Calculated properties

DFT-PBE run on tetragonal AgNaO (P4/mmm, tetragonal) finished: G_VRH = 28.33 GPa, VRH Young's modulus = 71.84 GPa, elastic modulus C11 = 65.16 GPa, elastic modulus C12 = 22.76 GPa, elastic modulus C13 = 24.35 GPa, elastic modulus C33 = 272.4 GPa
SevenNet-0 (machine-learned potential) run on orthorhombic CaSrRu2O6 (Imm2, orthorhombic) finished: G_VRH = 38.49 GPa, VRH Young's modulus = 106.8 GPa, Hill-averaged Poisson ratio = 0.387, polycrystalline longitudinal sound velocity = 6.013 km s⁻¹, transverse sound velocity vt of the polycrystalline aggregate = 2.579 km s⁻¹, θD from elastic constants = 376.7 K
MACE-MPA-0 (machine-learned potential) run on cubic Ba2ScSbO6 (Fm-3m, cubic) finished: G_VRH = 92.31 GPa, VRH Young's modulus = 226.1 GPa
PET-OMat-S (machine-learned potential) run on LiGaS2 (R-3m) finished: G_VRH = 45.68 GPa, VRH Young's modulus = 109.0 GPa, elastic modulus C11 = 132.2 GPa, elastic modulus C12 = 41.87 GPa, elastic modulus C13 = 16.17 GPa, elastic modulus C33 = 124.1 GPa
DFT-PBEsol run on Zn2SeTe (R3m) finished: G_VRH = 25.82 GPa, VRH Young's modulus = 67.22 GPa, elastic modulus C11 = 96.28 GPa, elastic modulus C12 = 38.71 GPa, elastic modulus C13 = 33.64 GPa
DFT (LDA) run on B1 ScN finished: G_VRH = 178.9 GPa, VRH Young's modulus = 426.6 GPa, elastic modulus C11 = 473.0 GPa, elastic modulus C12 = 109.9 GPa, elastic modulus C44 = 177.2 GPa, Hill-averaged Poisson ratio = 0.192
EAM (force field) run on cubic Al3Co (Pm-3m, cubic) finished: G_VRH = 45.98 GPa, VRH Young's modulus = 119.8 GPa, elastic modulus C11 = 145.0 GPa, elastic modulus C12 = 79.48 GPa, elastic modulus C44 = 57.72 GPa, Hill-averaged Poisson ratio = 0.303
MACE-MPA-0 (machine-learned potential) run on tetragonal MnFePt6 (P4/mmm, tetragonal) finished: G_VRH = 91.17 GPa, VRH Young's modulus = 242.5 GPa, elastic modulus C11 = 329.9 GPa, elastic modulus C12 = 192.5 GPa, elastic modulus C13 = 192.3 GPa, elastic modulus C33 = 325.4 GPa
PET-OMat-S (machine-learned potential) run on cubic Nb4C3N (Pm-3m, cubic), lattice fixed to that of Zr4C3N finished: G_VRH = 110.6 GPa, VRH Young's modulus = 269.1 GPa, elastic modulus C11 = 309.6 GPa, elastic modulus C12 = 82.44 GPa, elastic modulus C44 = 108.7 GPa
PET-OMAD-S (machine-learned potential) run on gamma TiAl, lattice fixed to that of TiGa finished: G_VRH = 64.38 GPa, VRH Young's modulus = 165.1 GPa, elastic modulus C11 = 190.6 GPa, elastic modulus C12 = 72.06 GPa, elastic modulus C13 = 111.1 GPa, elastic modulus C33 = 167.8 GPa [observed: unstrained TiAl (γ, P4/mmm): shear modulus 75.7 GPa (298 K), Young's modulus 185 GPa (298 K)]
MACE-MPA-0 (machine-learned potential) run on ScAlGa2N4 (R3m) finished: G_VRH = 116.6 GPa, VRH Young's modulus = 296.8 GPa, elastic modulus C11 = 422.9 GPa, elastic modulus C12 = 139.5 GPa, elastic modulus C13 = 96.08 GPa, elastic modulus C33 = 449.9 GPa
DFT-PBE run on rhombohedral SiSn (R-3m, rhombohedral) finished: G_VRH = 36.51 GPa, VRH Young's modulus = 89.61 GPa, elastic modulus C11 = 110.3 GPa, elastic modulus C12 = 31.06 GPa, elastic modulus C13 = 23.47 GPa
SevenNet-l3i5 (machine-learned potential) run on Mg4Ga2O7 (P63/mmc) finished: G_VRH = 47.76 GPa, VRH Young's modulus = 128.2 GPa, elastic modulus C11 = 201.1 GPa, elastic modulus C12 = 128.7 GPa, elastic modulus C13 = 83.22 GPa, elastic modulus C33 = 227.8 GPa
PET-OMat-S (machine-learned potential) run on monoclinic HfV3O8 (P2/m, monoclinic) finished: G_VRH = 107.9 GPa, VRH Young's modulus = 277.6 GPa
MACE-MPA-0 (machine-learned potential) run on trigonal Li2Pb2Mg2O5 (P-3m1, trigonal) finished: G_VRH = 44.31 GPa, VRH Young's modulus = 116.0 GPa, elastic modulus C11 = 147.7 GPa, elastic modulus C12 = 78.91 GPa, elastic modulus C13 = 64.84 GPa, elastic modulus C33 = 201.1 GPa
SevenNet-0 (machine-learned potential) run on beta-Ti (remark: doubtful: the cell is unstable against strain in DFT) finished: G_VRH = 7.10 GPa, VRH Young's modulus = 20.77 GPa, Hill-averaged Poisson ratio = 0.463 [observed: shear modulus 15.3 GPa (β (bcc), 1273 K, average computed from measured single-crystal constants); Ti (hcp, P63/mmc): Poisson's ratio 0.321; Ti (α, hcp, P63/mmc): Young's modulus 116 GPa (annealed)]
SevenNet-0 (machine-learned potential) run on tetragonal Fe3Co2Ni7 (P-4m2, tetragonal) finished: G_VRH = 50.33 GPa, VRH Young's modulus = 136.9 GPa, elastic modulus C11 = 207.4 GPa, elastic modulus C12 = 146.8 GPa, elastic modulus C13 = 141.0 GPa, elastic modulus C33 = 193.5 GPa
MACE-MPA-0 (machine-learned potential) run on H2InFeO4 (Pm) (remark: not the ground state) finished: G_VRH = 66.71 GPa, VRH Young's modulus = 168.9 GPa, Hill-averaged Poisson ratio = 0.266, polycrystalline longitudinal sound velocity = 6.387 km s⁻¹, transverse sound velocity vt of the polycrystalline aggregate = 3.606 km s⁻¹, θD from elastic constants = 562.3 K
MACE-MPA-0 (machine-learned potential) run on PrPd2Sb2 (I4/mmm) finished: G_VRH = 22.49 GPa, VRH Young's modulus = 61.70 GPa, elastic modulus C11 = 100.5 GPa, elastic modulus C12 = 66.05 GPa, elastic modulus C13 = 67.59 GPa, elastic modulus C33 = 122.8 GPa
PET-OMat-S (machine-learned potential) run on monoclinic W3VGeSi7 (Cm, monoclinic) finished: G_VRH = 149.3 GPa, VRH Young's modulus = 357.3 GPa, Hill-averaged Poisson ratio = 0.197, polycrystalline longitudinal sound velocity = 6.705 km s⁻¹, transverse sound velocity vt of the polycrystalline aggregate = 4.120 km s⁻¹, θD from elastic constants = 565.5 K
rev-vdW-DF2 run on Ge finished: G_VRH = 41.21 GPa, VRH Young's modulus = 99.50 GPa, elastic modulus C11 = 98.08 GPa, elastic modulus C12 = 35.94 GPa, elastic modulus C44 = 49.78 GPa, Hill-averaged Poisson ratio = 0.207 [observed: shear modulus 55 GPa (polycrystal, 298 K), Young's modulus 128 GPa, C11 128.4 GPa (diamond, 298 K), C12 48.3 GPa (single crystal, 298 K), C44 67 GPa (cubic, single crystal, 298 K, adiabatic), Poisson's ratio 0.279]
GFN1-xTB (tight binding) run on hexagonal BAs (P-6m2, hexagonal) finished: G_VRH = 36.66 GPa, VRH Young's modulus = 94.34 GPa, elastic modulus C11 = 396.1 GPa, elastic modulus C12 = 154.2 GPa, elastic modulus C13 = 0.23 GPa [observed: BAs (cubic, F-43m): Young's modulus 388 GPa (single crystal); BAs (zincblende, F-43m): shear modulus 128 GPa (single crystal, averaged)]
DFT (LDA) run on tetragonal KCdBi (P4/nmm, tetragonal) finished: G_VRH = 12.56 GPa, VRH Young's modulus = 32.82 GPa, elastic modulus C11 = 54.77 GPa, elastic modulus C12 = 17.17 GPa, elastic modulus C13 = 17.26 GPa, elastic modulus C33 = 43.17 GPa
DFT (LDA) run on HfSnSSe3 (P3m1) finished: G_VRH = 27.73 GPa, VRH Young's modulus = 69.40 GPa, elastic modulus C11 = 130.4 GPa, elastic modulus C12 = 33.22 GPa, elastic modulus C13 = 19.17 GPa, elastic modulus C33 = 55.00 GPa